First-principles data

formula, space group, theory, formation energy per atom [eV/atom]
Ba4GeSi, #123, r2SCAN, -0.51
MgZnSi2P4, I-4, r2SCAN+rVV10, -0.44
RhBi3, Pnma, r2SCAN+rVV10, -0.13
Mg7MoSn8Sb16, #81, r2SCAN+rVV10, -0.09
Sr2SeF2, #164, HSE06, -3.30
TlGeCl3, #19, r2SCAN+rVV10, -1.08
V3Si2O8, Cmce, HSE06, -2.77
Cu3Cd2Zn2Al3Te8Se2, #1, r2SCAN, -0.52
HfSe2S, #11, r2SCAN+rVV10, -1.28
YBi2Mn3O11, Pn-3, HSE06, -1.73
Mg2Be2As2Te, R-3m, HSE06+D3, -0.56
Li5Pd3H5, #123, r2SCAN, -0.44
TlCuZn12S14, #146, r2SCANh, -0.91
Mg4MnO5, I4/m, r2SCAN+U, -2.81
Ce11BiO24, #10, r2SCAN, -3.48
Zr7C6, #166, r2SCAN, -0.94
Sc2WAl3, #212, r2SCAN, -0.27
Bi4TeSe4S, #166, r2SCAN+rVV10, -0.39
Ag15Cd4O20, #146, r2SCAN, -0.36
Cu2CdGeSe2S2, C2, r2SCAN+rVV10, -0.46
Nb9O, #229, r2SCAN, -0.41
Bi2Mg10Te7, Imm2, r2SCAN+rVV10, -0.80
Cs3As, P63cm, r2SCAN+rVV10, -0.47
K2ZrO2(O2), #60, r2SCAN, -2.33